RbAlF4 (P4/mbm), wavelength: 589
functional: HSE06 with independent particles, at 589 nm
refractive index at 589 nm, if that lies below the direct gap, on HSE06's bands: 1.41
birefringence at 589 nm, if that lies below the direct gap, on HSE06's bands: 0.008